Ba2Pd5Cu5 (Pmmm) / r2SCAN meta-GGA / Ba 5p orbital occupancy per atom 6.0 / normalized first moment of the occupied Ba 5p projected density of states about EF -13.10 eV / Pd 4d orbital occupancy per atom 9.6 / normalized first moment of the occupied Pd 4d projected density of states about EF -2.53 eV / Cu 3d orbital occupancy per atom 9.8 / normalized first moment of the occupied Cu 3d projected density of states about EF -2.48 eV
PrPt (Pnma) / r2SCAN meta-GGA / density of electronic states at εF 0.54 per eV per atom
La2Pd2Al (C2/c) / r2SCAN meta-GGA / elastic constant C44 23.3 GPa / elastic constant C55 27.6 GPa / elastic constant C66 30.1 GPa / elastic constant C15 -3.5 GPa / elastic constant C25 4.8 GPa / elastic constant C35 -1.6 GPa
Y2NiPdO6 (P21/c) / r2SCAN+U / ⟨q_Bader⟩(Y) 2.25 e / ⟨q_Bader⟩(Ni) 1.34 e / ⟨q_Bader⟩(Pd) 1.42 e / ⟨q_Bader⟩(O) -1.21 e
Sr2ScO3Cl (P4/nmm) / r2SCAN meta-GGA / electron effective mass m* 0.60 m₀
HfAu6In (C2/m) / r2SCAN meta-GGA / plasma energy 4.10 eV / Fermi velocity vF (rms) 7.59 ×10⁵ m/s / product of resistivity and mean free path 23.5 ×10⁻¹⁶ Ω m² / minimum plasma energy ħω_p 3.19 eV / ωp,max 4.75 eV / ρλ along the most favorable axis 17.6 ×10⁻¹⁶ Ω m²
KGaGe2F8 (P-1) / r2SCAN+rVV10 shifted to the HSE06 gap / long-wavelength limit of the optical refractive index n∞ 1.60 / high-frequency dielectric constant 2.56 / refractive index at 589 nm 1.63 / Δn (long-wavelength limit) 0.098 / Δn at 589 nm 0.116 / Abbe coefficient 34
ε-tantalum nitride (P-62m) / r2SCAN meta-GGA / real part of the relative permittivity at 633 nm 8.5 / imaginary relative permittivity (2nk) at 633 nm 13